Simulation summary

## KIrSe2 [R-3m]
BLYP results
formation energy per atom: -0.65 eV atom⁻¹

## SnGe3SeTe3 [Pm]
DFT-LDA results
formation energy per atom: -0.11 eV atom⁻¹

## RbK2LaBr6 [R3]
HSE06 hybrid DFT results
formation energy per atom: -2.09 eV atom⁻¹

## HfPbSi<sub>2</sub>O<sub>8</sub> [I-4m2]
HSE06 hybrid DFT results
formation energy per atom: -2.57 eV atom⁻¹

## AsSe<sub>3</sub>S<sub>2</sub>F [P1]
DFT-LDA results
remark: doubtful: it includes the strain energy of another functional's geometry
formation energy per atom: -0.35 eV atom⁻¹

## IrRhCdGa [F-43m]
LDA+SOC results
formation energy per atom: -0.21 eV atom⁻¹

## Ag<sub>2</sub>ZnHfTe<sub>4</sub> [I-42m]
HSE06 hybrid DFT results
formation energy per atom: -0.48 eV atom⁻¹

## CsAlSe<sub>3</sub> [Cc]
DFT (PBEsol) results
formation energy per atom: -0.90 eV atom⁻¹

## BaCa4Te5 [C2/m]
DFT (PBEsol) results
formation energy per atom: -1.67 eV atom⁻¹

## ordered AuBr<sub>0.5</sub>I<sub>0.5</sub> [P-42<sub>1</sub>m]
DFT-LDA results
remark: doubtful: it includes the strain energy of another functional's geometry
formation energy per atom: -0.20 eV atom⁻¹

## YScAuAg [P4mm]
DFT (PBEsol) results
formation energy per atom: -0.59 eV atom⁻¹

## Nb<sub>4</sub>CN<sub>3</sub> [P2/m]
BEEF-vdW results
formation energy per atom: -0.95 eV atom⁻¹